Computed values

## HCO/Ir(111) with 1.9 EtCp nm⁻² preadsorbed, 1.61 nm² cell
RPBE//rev-vdW-DF2 results
remark: the same calculation in rev-vdW-DF2 missed its lab check on clean surfaces
ΔE$_f$ (vs. CH$_4$(g), H$_2$O(g), H$_2$(g)): 1.97 eV